Computed values

crystal  space group  method  result
RbK2ZnF6  P21/c  DFT (r2SCAN)  NN Zn–F separation 1.88 Å; NN K–F separation 2.62 Å; NN Rb–F separation 2.66 Å
Ba3SrLa2Te6  C2/m  r2SCAN+rVV10  NN La–Te separation 3.27 Å; NN Sr–Te separation 3.31 Å; NN Ba–Te separation 3.44 Å
Hf3NiZn2Al3  P-62m  DFT (r2SCAN)  NN Ni–Al separation 2.53 Å; NN Zn–Al separation 2.54 Å; NN Hf–Ni separation 2.67 Å
MgZnTi2O6  C2/c  DFT (r2SCAN)  NN Ti–O separation 1.76 Å; NN Zn–O separation 2.05 Å; NN Mg–O separation 2.08 Å
bischofite (MgCl2·6H2O)  -  r2SCAN+rVV10  NN O–H separation 0.97 Å; NN Mg–O separation 2.04 Å; NN H–Cl separation 2.15 Å
Au5Si2Te7  C2  r2SCAN+rVV10  NN Si–Te separation 2.54 Å; NN Au–Te separation 2.67 Å
ScMn2Al5  I4/mmm  DFT (r2SCAN)  NN Mn–Al separation 2.59 Å; NN Sc–Al separation 2.81 Å
Ca6Ag5Bi  Immm  DFT (r2SCAN)  NN Ca–Ag separation 3.13 Å; NN Ca–Bi separation 3.25 Å
Mg5Nb3N8  R-3m  DFT (r2SCAN)  NN Nb–N separation 2.12 Å; NN Mg–N separation 2.18 Å
Ag6F8Hg  R-3  DFT (r2SCAN)  NN Ag–F separation 2.23 Å; NN Hg–F separation 2.38 Å
AgMnO3  Im-3  r2SCAN+U  NN Mn–O separation 1.96 Å; NN Ag–O separation 2.02 Å
Cs2STe2Ti  C2/m  r2SCAN+rVV10  NN Ti–S separation 2.32 Å; NN Ti–Te separation 2.55 Å; NN Cs–S separation 3.74 Å; NN Cs–Te separation 3.75 Å
As2Ni6P4Sr3  Immm  DFT (r2SCAN)  NN Ni–P separation 2.20 Å; NN Ni–As separation 2.33 Å; NN Sr–P separation 3.23 Å
Al2Ir3Zn  P4/mmm  DFT (r2SCAN)  NN Ir–Al separation 2.55 Å; NN Ir–Zn separation 2.62 Å
Cl8LiNa2Np  P2/m  r2SCAN+U  NN Li–Cl separation 2.30 Å; NN Np–Cl separation 2.52 Å; NN Na–Cl separation 2.66 Å
Bi3S8Tl4Tm  R-3m  r2SCAN+rVV10  NN Tm–S separation 2.73 Å; NN Bi–S separation 2.83 Å; NN Tl–S separation 3.15 Å
Bi2CoSc5  Pbam  DFT (r2SCAN)  NN Sc–Co separation 2.33 Å; NN Sc–Bi separation 2.98 Å
In9MgY2  P4/mmm  DFT (r2SCAN)  dNN(In–In) 3.21 Å; NN Mg–In separation 3.21 Å; NN Y–In separation 3.25 Å
Ba2Sb3Zn2  C2/m  r2SCAN+rVV10  NN Zn–Sb separation 2.72 Å; NN Ba–Sb separation 3.37 Å
RuBi4Br2  C2/m  r2SCAN+rVV10  NN Ru–Bi separation 2.76 Å; NN Bi–Br separation 2.96 Å
AsBi5Ca8  I-4  r2SCAN+rVV10  NN Ca–As separation 3.02 Å; NN Ca–Bi separation 3.18 Å
C4FeLu2  Ibam  DFT (r2SCAN)  dNN(C–C) 1.37 Å; NN Fe–C separation 1.89 Å; NN Lu–C separation 2.31 Å
Re2SSe2Te  P-1  r2SCAN+rVV10  NN Re–S separation 2.33 Å; NN Re–Se separation 2.43 Å; NN Re–Te separation 2.66 Å
Cu2LaNiZn  Imm2  DFT (r2SCAN)  NN Ni–Cu separation 2.43 Å; NN Ni–Zn separation 2.45 Å; NN La–Ni separation 3.04 Å